formula; space group; case; theory; result
trigonal Fe4Mn3VTiSi3; #156; j: 0.95, double counting: fixed, bands: r2scan, kelvin: 600; r²SCAN+DMFT at 600 K with J = 0.95 eV and a fixed double counting; resistivity's change with a tenth of the assumed scattering rate 74 %
hexagonal MoCoN2; #194; double counting: following, bands: r2scan, kelvin: 600; r²SCAN+DMFT at 600 K; "resistivity's change with a tenth of the assumed scattering rate 35 %; paramagnet's electronic thermal conductivity at 600 K by DMFT 6.9 W/(m K)"
hexagonal Zn3Fe; #194; double counting: fixed, bands: r2scan, kelvin: 600; r²SCAN+DMFT at 600 K with a fixed double counting; "resistivity's change with a tenth of the assumed scattering rate 22 %; paramagnet's electronic thermal conductivity at 600 K by DMFT 12.1 W/(m K)"
cubic Cu7Mn; #225; double counting: following, bands: r2scan, kelvin: 600; r²SCAN+DMFT at 600 K; "resistivity's change with a tenth of the assumed scattering rate 36 %; paramagnet's power factor at 600 K by DMFT 8.4 μW/(cm K²); paramagnet's electronic thermal conductivity at 600 K by DMFT 60.3 W/(m K)"